* bare Cu(111) surface, ordered monolayer of the phosphonic acid C6H2F5O3P (R-PO(OH)2 → RPO3H* + ½ H2, R = pentafluorophenyl), packing density 2.6 molecules/nm², 1 per supercell: rev-vdW-DF2 (remark: not checked against measurements) grafting energy per molecule from the vapour onto the ungrafted surface (favourable when negative) -1.27 eV, energy change per unit area on reaction of the gas with the uncoated surface (negative if energy is released) -3.3 eV/nm², bare-surface work function Φ0 5.08 eV